| compound | system | functional | remark | result |
|---|---|---|---|---|
| gaseous Zn(allyl)Cl | name: (allyl)chlorozinc | ωB97X-D3(BJ) | - | shortest center-to-ligand Zn-C distance 1.941 Å; longest Zn–C distance from the central atom to a ligand 3.739 Å; zinc–chlorine distance 2.106 Å; Cl-Zn-allyl angle 153 degrees |
| gaseous ZnMe(nBu) | - | PBE0-D3(BJ) | - | shortest Zn-C bond length (center to ligand) 1.929 Å; upper end of the range of central Zn to ligand C distances 1.942 Å; IAO net atomic charge on the central zinc atom 1.16 e; Bader partial charge on the Zn centre 0.81 e |
| gaseous Zn(allyl)⁺ | singlet, cation of: (allyl)zinc | ωB97X-D3(BJ) | - | shortest center-to-ligand Zn-C distance 2.068 Å; longest Zn–C distance from the central atom to a ligand 3.799 Å |
| gaseous ZnEtPh⁻ | doublet, anion of: ethyl(phenyl)zinc | ωB97X-D3(BJ) | the ion is at best metastable | shortest center-to-ligand Zn-C distance 2.036 Å; longest Zn–C distance from the central atom to a ligand 2.041 Å; angle C-Zn-C 124 ° |
| gaseous ZnEt(tBu) | name: (tert-butyl)(ethyl)zinc | ωB97X-D3(BJ) | - | shortest center-to-ligand Zn-C distance 1.956 Å; longest Zn–C distance from the central atom to a ligand 1.972 Å; angle C-Zn-C 180 ° |
| gaseous Zn(allyl)Me⁻ | doublet, anion of: (allyl)(methyl)zinc | ωB97X-D3(BJ) | the ion is at best metastable | shortest center-to-ligand Zn-C distance 2.025 Å; longest Zn–C distance from the central atom to a ligand 3.756 Å; C-Zn-allyl angle 110 degrees |
| gaseous ZnMe(iBu) | - | PBE0-D3(BJ) | - | shortest Zn-C bond length (center to ligand) 1.929 Å; upper end of the range of central Zn to ligand C distances 1.944 Å; IAO net atomic charge on the central zinc atom 1.15 e; Bader partial charge on the Zn centre 0.81 e |